compound & space group & case & theory & result \\
\hline
Li4HgN2 & R-3m & - & PBEsol+U & cell volume per atom 10.9 Å³/atom \\
Rb₂CaBrClI₂ & Immm & - & HSE06 & avg. distance from Br to its 2 NNs 2.848 Å \\
Ag₂FeVS₄ & Amm2 & at the lattice parameters of Ag₂FeSnS₄ & PBEsol & highest Γ-point phonon frequency of the simulation cell 363.6 cm^-1; largest single-site spin moment (m_max) 3.131 Bohr magnetons \\
hexagonal ZnTe & P6₃mc & +0.75% (101̄0) biaxial strain & bond-order (force field) & E(ε) − E(0) 0.861 meV/atom; average in-plane stress (tensile positive) 0.662 GPa \\